DFT results

- zinc-blende indium phosphide, Si dopant on an In site complexed with an O dopant on a P site (Si_{In}–O_{P}), charge +1, spin 1/2, about Cs symmetry, nucleus: In with 1 O at 2.27 Å and 3 P at 2.55 to 2.65 Å, 4.02 Å from the atom with the most spin: HSE06 hybrid DFT (remark: this charge is never the stable one; the isotropic part lacks core polarization) ¹¹⁵In hyperfine A-tensor eigenvalue with the smallest absolute value 127 MHz, intermediate-magnitude principal value of the ¹¹⁵In hyperfine tensor 129 MHz, ¹¹⁵In hyperfine A-tensor eigenvalue with the largest absolute value 163 MHz
- cubic indium oxide, Ga dopant on an In site complexed with an Al dopant on an In site (Ga_{In}–Al_{In}), charge +1, spin 1/2, on the In site with 6 O at a mean 2.18 Å and the In site with 6 O at a mean 2.19 Å, about C1 symmetry, nucleus: In with 6 O at 2.09 to 2.36 Å, 4.77 Å from the atom with the most spin: HSE06 hybrid DFT (remark: the isotropic part lacks core polarization) ¹¹⁵In hyperfine A-tensor eigenvalue with the smallest absolute value -40.6 MHz, intermediate-magnitude principal value of the ¹¹⁵In hyperfine tensor -46.2 MHz, ¹¹⁵In hyperfine A-tensor eigenvalue with the largest absolute value -47.0 MHz